PBEsol ΔSCF on r2SCAN+rVV10 geometries predicts that a surface Co atom (bonded to 9 Co, and to 2 C of the adsorbate; 0.1 Å above the adsorbate-free surface's top heavy atom; one of 2 alike) beside reacted thiophene (rearranged) on uncovered (0001) face of cobalt (θ = 1.19 nm⁻²) (remark: its lab check passed, but had no case like this; its calibration, in a metal, may not carry over; other products may be lower; about the mean of a spin-split line) has a Co 2p3/2 binding energy (referenced to the Fermi level, calibrated to one measured line) of 778.32 eV.